Crystal	Space group	System	Functional	Remark	Result
HfZrO4	Pc	Si on Hf's site next to W on Hf's site, an ordered alloy	PBE0	-	transition level above valence band (+3/+2) 1.01 eV; transition level above valence band (+2/+1) 3.65 eV; transition level above valence band (+1/0) 4.24 eV; transition level above valence band (0/-1) 4.81 eV
PbUO$_{8}$Se$_{2}$	Pmc2$_{1}$, no. 26	Pb-site Tl, 2b position, fractional coordinates 0.5, 0.44, 0.2	hybrid DFT (HSE06)	further charges may be stable	transition level above valence band (+1/-1) 1.32 eV; transition level below conduction band (+1/-1) 2.22 eV
ordered In$_{0.25}$Ga$_{0.75}$N	Cm, no. 8	N vacancy, 2a position with (x, y, z) = (0.43, 0, 0.74)	r²SCAN with HSE06 band edges	further charges may be stable	transition level above valence band (+1/0) 2.16 eV; transition level below conduction band (+1/0) 0.02 eV
ordered Mg$_{0.5}$Zn$_{0.5}$Se	Pna2$_{1}$, no. 33	Zn-on-Se antisite, 4a position with (x, y, z) = (0.07, 0.62, 0.37)	DD-RSH-CAM	further charges may be stable	transition level above valence band (+2/+1) 2.18 eV; transition level below conduction band (+2/+1) 1.74 eV; transition level above valence band (+1/0) 2.60 eV; transition level below conduction band (+1/0) 1.31 eV; transition level above valence band (0/-1) 3.20 eV; transition level below conduction band (0/-1) 0.71 eV
GaTeCl	Pnnm, no. 58	Te-site F	hybrid DFT (HSE06)	-	transition level above valence band (+1/-1) 1.47 eV; transition level below conduction band (+1/-1) 1.56 eV
beta-Si3N4	P63/m	C on N's site next to Ge on Si's site	hybrid DFT (HSE06)	-	transition level above valence band (+1/0) 1.20 eV; transition level below conduction band (+1/0) 4.57 eV; transition level above valence band (0/-1) 2.05 eV; transition level below conduction band (0/-1) 3.72 eV
AlK$_{3}$As$_{2}$	P$\bar{1}$, no. 2	K-site Tm, Wyck. 2i, x/a = 0.46, y/b = 0.42, z/c = 0.31	r²SCAN+rVV10 with HSE06 band edges	further charges may be stable; 4f levels left out	transition level above valence band (+2/+1) 0.64 eV; transition level below conduction band (+2/+1) 0.52 eV; transition level above valence band (+1/0) 0.89 eV; transition level below conduction band (+1/0) 0.27 eV
layered monoclinic germanium(IV) selenide	-	Ge-site Sb, on the 4e position, fractional coordinates 0.16, 0.5, 0.3	hybrid DFT (HSE06)	-	transition level above valence band (+1/0) 1.25 eV; transition level below conduction band (+1/0) 1.27 eV; transition level above valence band (0/-1) 1.67 eV; transition level below conduction band (0/-1) 0.84 eV